Calculated properties

Within r²SCAN with half a core hole, an O atom (neighbours In at 2.04 Å (which has 4 O), Zn at 2.08 Å (5 O), In at 2.10 Å (6 O)) in amorphous InGaZnO4 (a-InGaZnO4) (non-defective cell, melt-quench realization 5, spectrum broadened by 1 eV, photon energies calibrated using the experimental ZnO peak) (remark: not checked against measurements; a learned potential made the glass) is found to have an oxygen K-edge photoabsorption cross section at peak 1 of 4 of 0.99 Mb, a σ_peak (O K-edge, 2nd of 4 peaks) of 0.91 Mb, an O K-edge XANES intensity at the top of peak 3 of 4 (as a cross section) of 0.75 Mb and a σ_peak (O K-edge, peak 4 of 4) of 0.44 Mb.